Task: estimate the TASK result for a Si vacancy near the interface of Si3N4 on Si(001) (1.2 Å into the Si from interface 1) (remark: one site in one model; one charge is only metastable; the defect moves or rebonds away from this site; includes a wider rearrangement of the stack; its rebonding leaves an atom further out short of a bond; the same calculation in HSE06 missed its lab check).
Answer: thermodynamic transition level ε(+1/0) relative to the Si valence band maximum -1.82 eV

Q: What does TASK give for interstitial O near the SiO2/Si(110) interface (depth of 4.8 Å in amorphous SiO2 from interface 1, 2 Si neighbor(s) in charge state 0, 2 Si neighbor(s) in charge state -2) (remark: one site in one model; one charge is only metastable; the defect moves or rebonds away from this site; not converged with the cell's size; its depth differs with its charge; the same calculation in HSE06 missed its lab check)?
A: The thermodynamic transition level ε(0/-2) relative to the Si valence band maximum is -0.39 eV and the thermodynamic transition level ε(-1/-2) relative to the Si valence band maximum is -1.24 eV.

Q: What does HSE06 give for Sb on the Si site near the interface of Si4O5N2 on Si(001) (site with 1 N and 3 O neighbors in amorphous Si4O5N2, 1.2 Å away from interface 2) (remark: one site in one model; not converged with the cell's size; this method missed its lab check)?
A: The thermodynamic transition level ε(+1/0) relative to the Si valence band maximum is 0.85 eV, the trap depth below the Si conduction band, +1/0 transition is 0.27 eV, the E(+1/0) − E_V, with E_V of amorphous Si4O5N2 is 3.10 eV, the thermodynamic transition level (+1/0), energy below the conduction band minimum of amorphous Si4O5N2 is 2.90 eV, the thermodynamic transition level ε(0/-1) relative to the Si valence band maximum is 1.03 eV and the trap depth below the Si conduction band, 0/-1 transition is 0.10 eV.